Simulation summary

Within transition-state theory on rev-vdW-DF2//r2SCAN+rVV10 (no better than guessing on published processes), the initial uptake of tris(dimethylamino)silane with no inhibitor on bare Cu(111) versus methylated amorphous SiO2 (a model of SiOCH), with 2.8 Si-CH3 and 1.4 OH per nm² (precursor at 10 Pa) (remark: this method missed its lab check on sticking probabilities; first steps on ideal surfaces, not a film's selectivity; one patch of a glass that a learned potential made; the slab may have a lower form; this approach missed its lab check on selectivity; uptake on Cu(111) may be too high; uptake on SiOCH may be too high) is found to have a log10 of the uptake selectivity for Cu(111) over SiOCH (ratio of rates) at 150 °C of 4.7, a log10 of the uptake selectivity for Cu(111) over SiOCH (ratio of rates) at 250 °C of 4.2 and a log10 of the uptake selectivity for Cu(111) over SiOCH (ratio of rates) at 350 °C of 3.7.